the Hf-Ti-Al compound HfTi2Al (Cmcm) was studied in DFT-r2SCAN (remark: metallic, and in good metals electrons carry most of the heat), where its bulk modulus divided by modulus of rigidity equals 1.85, its speed of longitudinal sound waves equals 5.23 km s⁻¹, its transverse speed of sound equals 2.93 km s⁻¹, its mean sound speed equals 3.26 km s⁻¹, its Debye temperature θ_D equals 371 K and its minimum lattice thermal conductivity κ_min equals 0.90 W/(m K).
the La-Ni-Cu compound La2NiCu3 (Pmm2) was studied in DFT-r2SCAN, where its mean atoms-in-molecules (AIM) basin volume for La equals 22.5 Å^3, its mean atoms-in-molecules (AIM) basin volume for Ni equals 19.0 Å^3 and its mean atoms-in-molecules (AIM) basin volume for Cu equals 19.1 Å^3.
In2BiTe (Cmcm) was studied in r²SCAN+rVV10, where its Bi 6p-band center vs. E_F (occupied states) equals -2.62 eV, its per-atom electron population of the occupied Te(5s) states equals 1.7, its Te 5s-band center vs. E_F (occupied states) equals -11.43 eV, its per-atom electron population of the occupied Te(5p) states equals 4.3 and its Te 5p-band center vs. E_F (occupied states) equals -2.92 eV.
TaNi7As2 (I4/mmm) was studied in DFT-r2SCAN, where its interband contribution to ε_2 at 3 eV equals 13 and its interband contribution to ε_2 at 5 eV equals 6.4.
Ti4FeN2 (Cmcm) was studied in DFT-r2SCAN, where its magnetic moment per atom equals 0.0 μ_B/atom.
Within DFT-HSE06, the manganese gallium chromium selenide Mn2GaCr3Se8 (R-3m) is found to have a calculated E_gap of 1.1 eV.
O6 Pd1 Po1 Rb2 (P-3m1) was studied in DFT-r2SCAN, where its density-of-states mass of conduction electrons equals 1.7 m_e, its effective density of states at the conduction band edge at 300 K equals 5.5e+19 per cm³, its energy of the next conduction band above the lowest one equals 0.77 eV, its hole effective mass m_h* equals 6.2 m_e, its m_dh* equals 12 m_e and its valence band effective density of states N_v at 300 K equals 1e+21 per cm³.
C10H18N2O6Zn2 (P21/c) was studied in r²SCAN+rVV10, where its calculated direct band gap equals 5.07 eV.